Calculated properties

r²SCAN ΔSCF on r²SCAN+rVV10 geometries run on bare RuAl(110) surface, surface Ru atom (bonded to 6 Al and 4 Ru, and to 3 C and Ru of the adsorbate; 0.4 Å above the adsorbate-free surface's top heavy atom) beside intact adsorbed Ru(EtCp)2, at a coverage of 1.00/nm² (remark: its lab check passed, but had no case like this; partly dissociated, with a bond stretched by over 18%; at best metastable, as a reacted form is lower) finished: Ru 3d5/2 relative binding energy (substrate line set to zero) = 0.79 eV, Ru 3d5/2 BE shift from the substrate line (initial-state part only) = 0.81 eV, final-state (screening) contribution to the Ru 3d5/2 binding energy shift from the substrate line = -0.02 eV